Simulation summary

Within r²SCAN, Pb3Se3Te4Zn4 (space group R3m) is found to have a volume of 31.9 Å3/atom.

Al5Co2Ta (space group I4/mmm) (at 6 GPa) was studied in r²SCAN, where its volume equals 13.0 Å3/atom.